DD-PBE0 on HSE06 geometries predicts that a complex of magnesium at the silicon position and vanadium at the silicon position in 4H-SiC (4H polytype, charge state -2, S = 1/2, both on quasi-cubic Si sites, approximately C1 symmetry) has a total net spin on carbon atoms of -0.06 electrons, a total net spin on magnesium atoms of 0.00 electrons, a total net spin on silicon atoms of 0.07 electrons and a total net spin on vanadium atoms of 1.00 electrons.
r²SCAN on HSE06 geometries predicts that a complex of substitutional oxygen and substitutional tin (O_C–Sn_C) in cubic diamond (C) (q = -1, S = 1/2, approximately C1 symmetry) has a total net spin on carbon atoms of 0.92 electrons, a total net spin on oxygen atoms of 0.08 electrons and a total net spin on tin atoms of 0.00 electrons.